First-principles data

LiCuSi₄P₆ in Cm was studied in PBEsol, where its calculated band gap equals 0.00 eV.
Within PBEsol+D3(BJ), Ga4Te3Se in P3m1 is found to have a calculated band gap of 0.41 eV.
Within HSE06, WMo₂Cr in P4/mmm is found to have a calculated band gap of 0.00 eV.
Pt₅Pd in Cmmm (shear strain of +3% between the [001] and [100] directions) was studied in PBEsol, where its calculated band gap equals 0.00 eV.
As measured, LiInTe2 (I-42d) has a band gap of 1.5 eV (tetragonal, direct). Within B1WC, chalcopyrite LiInTe2 in I-42d is found to have a calculated band gap of 2.25 eV.
Within DD-r2SCANH, CuCNSe in R3m is found to have a calculated band gap of 3.66 eV.
Within HSE06, Ca4SeTe3 in R3m is found to have a calculated band gap of 3.54 eV.
PbHg₃S₄ in I-42m was studied in r2SCAN, where its calculated band gap equals 1.17 eV.